r²SCAN predicts that Cd5 Se3 Te2 (Immm) (remark: without LO-TO splitting) has a highest-frequency Γ mode without LO–TO splitting of 155 cm⁻¹.